First-principles data

[HSE06 on r2SCAN geometries] low-density amorphous InGaZnO4 (5.53 g/cm³), O atom (bonded to 3 Ga at 1.86 to 1.89 Å), defect-free quenched configuration #6 (remark: such values missed their lab check; a learned potential made the glass): nuclear quadrupole coupling constant C_Q of ¹⁷O = 5.70 MHz